Computed values

With r2SCAN+rVV10, we obtain for m-phase ZrO2 (P21/c) with a titanium content of 12.5% of all cations (zero pressure, one Zr28Ti4O64 SQS) (remark: not checked against measurements) a mean optical permittivity of 5.12.
Calculations on La-doped tetragonal (P42/nmc) HfO2 with La on 6.25% of cation sites and compensating vacancies on 1.56% of O sites (coherent with the (111) plane of the polar phase at -1% biaxial strain, in its own most stable orientation, one SQS supercell (Hf30La2O63)) with PBEsol (remark: not checked against measurements; the tetragonal cell is distorted, and is tetragonal only on average) yield a mean optical permittivity of 5.13.